{"compound": "CaLaNiO4", "space_group": "P4/mmm", "method": "r2SCAN meta-GGA", "ρ_calc [g/cm3]": 5.85, "decomposition energy ΔEd (compound minus competing phases) [meV atom⁻¹]": 43, "cohesive energy of the solid [eV atom⁻¹]": 5.80, "N(EF) [per eV per atom]": 0.07}
{"compound": "orthorhombic Ce1 Ni5 Si3", "space_group": "Cmcm", "method": "DFT (PBE)", "formation energy [eV atom⁻¹]": -0.7}
{"compound": "cubic Al1 Eu2 O6 Ta1", "space_group": "Fm-3m", "method": "DFT (PBE)", "ρ_calc [g/cm3]": 8.39, "decomposition energy ΔEd (compound minus competing phases) [meV atom⁻¹]": -12, "cohesive energy of the solid [eV atom⁻¹]": 6.43}
{"compound": "rhombohedral F3 Pb1", "space_group": "R-3", "method": "r2SCAN meta-GGA", "formation energy [eV atom⁻¹]": -2.3}
{"compound": "monoclinic Ag1 Se2 V1", "space_group": "Cm", "method": "r²SCAN+rVV10", "magnetic moment per atom [Bohr magnetons per atom]": 0.5}
{"compound": "Os4Be2Si3", "space_group": "Amm2", "method": "r2SCAN meta-GGA", "mean atomic volume [Å3/atom]": 12}
{"compound": "CsTiTe2", "space_group": "C2/c", "method": "r2SCAN meta-GGA", "formation energy [eV atom⁻¹]": -1.1}
{"compound": "Cs2(OH)I", "space_group": "P21/m", "method": "HSE06 hybrid DFT", "computed minimum direct energy gap [eV]": 4.71}
{"compound": "cubic F6 Mo1 Na1 Tl2", "space_group": "Fm-3m", "method": "DFT (PBE)", "largest atomic magnetic moment [μB]": 1.69, "magnetization [T]": 0.00, "energy by which FM order is favored over the best competing order [meV per magnetic atom]": 0.0}
{"compound": "rhombohedral Mg1 Mo1 O6 Se1", "space_group": "R-3", "method": "r²SCAN+U", "mean atomic volume [Å3/atom]": 14}
{"compound": "tetragonal Cu2 Li4 Se3", "space_group": "I4/mmm", "method": "r²SCAN with spin-orbit coupling", "r2SCAN spin splitting at the valence band maximum [meV]": 0.000, "Rashba parameter at the VBM (r2SCAN) [eV Å]": 0.00, "CBM spin splitting (r2SCAN) [meV]": 0.000, "CBM Rashba splitting parameter calculated with r²SCAN [eV Å]": 0.00, "valley splitting energy at the top of the valence band with the r2SCAN meta-GGA [meV]": 0.000}
{"compound": "tetragonal Lu2 Pb1 Se4", "space_group": "I4₁/amd", "method": "HSE06+D3", "magnetic moment per atom [Bohr magnetons per atom]": 0.0}
{"compound": "CuAu-I In₀.₅Al₀.₅As", "method": "HSE06 hybrid DFT", "mean atomic volume [Å3/atom]": 25}
{"compound": "monoclinic Ac1 Ba2 Nb1 O6", "space_group": "P2₁/c", "method": "r2SCAN meta-GGA", "remark": "without LO-TO splitting", "highest Γ-point phonon frequency [1/cm]": 745}
{"compound": "monoclinic Cu1 F6 Fe1", "space_group": "P2₁/c", "method": "r²SCAN+U", "frozen-geometry energy gain of ferromagnetic over antiparallel order [meV per magnetic atom]": -255.2, "change in the magnetic energy difference (antiparallel minus parallel) per 1% volume increase [meV per magnetic atom]": -5.94, "ferromagnetic moment size normalised to that in the antiparallel configuration": 1.04}
{"compound": "cubic Ca1 F3 K1", "space_group": "Pm-3m", "method": "HSE06 hybrid DFT", "computed band gap [eV]": 8.3, "experimental value": "Ca1 F3 K1 (Pnma): band gap = 10.86 eV"}
{"compound": "HfNi4Si2", "space_group": "P42/mnm", "method": "r2SCAN meta-GGA", "mean atomic volume [Å3/atom]": 12}
{"compound": "PdCuBe2", "space_group": "P4/mmm", "method": "r2SCAN meta-GGA", "magnetic moment per atom [Bohr magnetons per atom]": 0.0}
{"compound": "monoclinic Ga1 O5 Os1 Sr1", "space_group": "C2/c", "method": "a test of r²SCAN's magnetic order (no splitting calculated)", "HSE06-calculated average altermagnetic (AM) splitting of opposite-spin bands [eV]": 0.000}
{"compound": "tetragonal Cr2 H4 Zr1", "space_group": "I4₁/a", "system": "no spin", "method": "r2SCAN meta-GGA", "computed band gap [eV]": 0.0}
{"compound": "triclinic I2 Ni1 Se6", "space_group": "P-1", "method": "r²SCAN+rVV10", "formation energy [eV atom⁻¹]": 0.0}
{"compound": "tetragonal Nb2 O3 Ti1", "space_group": "P4/mmm", "method": "a learned potential", "relative energy of the lowest competing CSP structure (this crystal = 0, both MLIP-relaxed) [meV atom⁻¹]": 114}
{"compound": "hexagonal F1 Mn1 O3 P1", "space_group": "P6₃mc", "system": "compare: mixture", "method": "RPBE", "GGA-RPBE atomic volume [Å3/atom]": 13.19, "RPBE formation energy [eV atom⁻¹]": -1.982, "RPBE max. site moment [μB]": 4.29}
{"compound": "rhombohedral Br3 Sn1 Tl1", "space_group": "R3", "method": "r²SCAN+rVV10", "ρ_calc [g/cm3]": 4.83, "decomposition energy ΔEd (compound minus competing phases) [meV atom⁻¹]": 89, "cohesive energy of the solid [eV atom⁻¹]": 2.86}
{"compound": "Na2Ba2W3O12", "space_group": "P1", "method": "r2SCAN meta-GGA", "formation energy [eV atom⁻¹]": -2.6}
{"compound": "orthorhombic Ba4 Na2 O11 W2", "space_group": "Amm2", "method": "r2SCAN meta-GGA", "O₂ release energy [eV per molecule]": 8.76, "mass of O₂ liberated in step 1 per unit mass of starting material [%]": 9.8}
{"compound": "tetragonal Co1 Ir5 Sc1 U1", "space_group": "P4/mmm", "method": "DFT (PBE)", "magnetic moment per atom [Bohr magnetons per atom]": 0.0}
{"compound": "orthorhombic Co1 H1 Mn1 O4", "space_group": "P2₁2₁2", "method": "r2SCAN meta-GGA", "largest atomic magnetic moment [μB]": 2.37, "magnetization [T]": 0.00, "energy by which FM order is favored over the best competing order [meV per magnetic atom]": -23}
{"compound": "CaHo2S4", "space_group": "I-42d", "system": "no spin", "method": "DFT (PBE)", "K0 [GPa]": 67}
{"compound": "orthorhombic Ir1 La2 Si2", "space_group": "Pbam", "method": "DFT (PBE)", "formation energy [eV atom⁻¹]": -0.8}
{"compound": "PrMnCo4", "space_group": "Cmmm", "method": "r2SCAN meta-GGA", "formation energy [eV atom⁻¹]": 0.0}
{"compound": "tetragonal Au2 Ba3 H8", "space_group": "I4/mmm", "method": "r2SCAN meta-GGA", "ρ_calc [g/cm3]": 6.96, "decomposition energy ΔEd (compound minus competing phases) [meV atom⁻¹]": 42, "cohesive energy of the solid [eV atom⁻¹]": 2.87, "N(EF) [per eV per atom]": 0.08}